DFT results

Co2P3O10 [P21, monoclinic], element: Li
functional: r²SCAN+U
average binding energy E_b of Li in the voids of the host lattice: 4.93 eV per atom
V_avg for Li intercalation: 4.93 V
volumetric strain ΔV/V_0 due to filling with Li: 1.7 %
energy of the Li-filled structure relative to competing phases: -4 meV per atom
average Li intercalation voltage: 4.93 V

VO(AsO4) [P1, triclinic], element: Li
functional: r²SCAN+U
average binding energy E_b of Li in the voids of the host lattice: 3.82 eV per atom
V_avg for Li intercalation: 3.82 V
volumetric strain ΔV/V_0 due to filling with Li: 0.1 %
number of Li atoms inserted per formula unit: 0.5
energy of the Li-filled structure relative to competing phases: -3 meV per atom

CoAsO4 [Cmcm, orthorhombic], element: Li
functional: r²SCAN+U
average binding energy E_b of Li in the voids of the host lattice: 4.26 eV per atom
V_avg for Li intercalation: 4.26 V
volumetric strain ΔV/V_0 due to filling with Li: 8.5 %
number of Li atoms inserted per formula unit: 1
energy of the Li-filled structure relative to competing phases: -26 meV per atom

Cu2CoO4 [P-1, triclinic], element: Li
functional: r2SCAN
average binding energy E_b of Li in the voids of the host lattice: 3.15 eV per atom
V_avg for Li intercalation: 3.15 V
volumetric strain ΔV/V_0 due to filling with Li: 1.2 %
number of Li atoms inserted per formula unit: 1
energy of the Li-filled structure relative to competing phases: 79 meV per atom

MnFeF8 [C2/m, monoclinic], element: Li
functional: r²SCAN+U
average binding energy E_b of Li in the voids of the host lattice: 6.68 eV per atom
V_avg for Li intercalation: 6.68 V
volumetric strain ΔV/V_0 due to filling with Li: 12.2 %
number of Li atoms inserted per formula unit: 1
energy of the Li-filled structure relative to competing phases: 53 meV per atom

GdCu6O8I [Fm-3m]
functional: r2SCAN
average binding energy E_b of Li in the voids of the host lattice: 2.64 eV per atom
volumetric strain ΔV/V_0 due to filling with Li: 5.7 %
V_avg for Li intercalation: 2.64 V
number of Li atoms inserted per formula unit: 1
energy of the Li-filled structure relative to competing phases: 11 meV per atom

YCu4O8Cl [I4/mmm, tetragonal], element: Li
functional: r2SCAN
average binding energy E_b of Li in the voids of the host lattice: 4.88 eV per atom
V_avg for Li intercalation: 4.88 V
volumetric strain ΔV/V_0 due to filling with Li: 0.4 %
number of Li atoms inserted per formula unit: 1
energy of the Li-filled structure relative to competing phases: 140 meV per atom

Fe2F7 [Imma, orthorhombic], element: Li
functional: r²SCAN+U
average binding energy E_b of Li in the voids of the host lattice: 6.09 eV per atom
V_avg for Li intercalation: 6.09 V
volumetric strain ΔV/V_0 due to filling with Li: 8.4 %
number of Li atoms inserted per formula unit: 0.5
energy of the Li-filled structure relative to competing phases: 56 meV per atom